AgCu [Fd-3m]
functional: rSCAN
remark: doubtful: it includes the strain energy of another functional's geometry
ΔHf: 0.14 eV atom⁻¹

Au2HfSc2 [P-3m1]
functional: HSE06
ΔHf: -0.43 eV atom⁻¹

Mo2WNbTa2 [Cmmm]
functional: r²SCAN
ΔHf: -0.14 eV atom⁻¹

Zn3SrBaO5 [Amm2]
functional: r²SCAN
ΔHf: -1.94 eV atom⁻¹

HfMgO3 [C2/m]
functional: SevenNet-0+D3(BJ) (machine-learned potential)
ΔHf: -3.13 eV atom⁻¹

Sn2SrCs2S4 [C2/m]
functional: HSE06
ΔHf: -1.18 eV atom⁻¹

Ag2HPS4 [P1]
functional: LDA
remark: doubtful: it includes the strain energy of another functional's geometry
ΔHf: -0.26 eV atom⁻¹

BeCdZn2Se4 [R3m]
functional: HSE06
remark: doubtful: it includes the strain energy of another functional's geometry
ΔHf: -0.79 eV atom⁻¹